{"compound": "layered hexagonal AlN co-doped with 2.08 cat% Li and 4.17 cat% Ti, held flat", "system": "no applied stress, one SQS realization with cell contents Al45Ti2LiN48", "method": "HSE06 on r2SCAN+rVV10 geometries", "remark": "not checked against measurements", "valence band top measured from that of the wurtzite phase, using anion alignment [eV]": 0.44, "LUMO level relative to the wurtzite phase's LUMO, aligned at the anions [eV]": -0.09}